Calculated properties

## CrS2 (space group Fmm2), fixed VS2 cell
r2SCAN-L results
median energy of optical transitions: 1.983 eV